{"formula": "Sn2SSe3", "sg": "P-3m1", "case": "-1.5% biaxial strain in the (0001) plane", "xc": "PBE+D3(BJ)", "volume per atom [Å3/atom]": 24.4}
{"formula": "yttrium monoaluminate", "sg": "Imma", "xc": "PBEsol", "bulk modulus B0 [GPa]": 200, "experiment": "YAlO3 (Pnma): bulk modulus = 192 GPa"}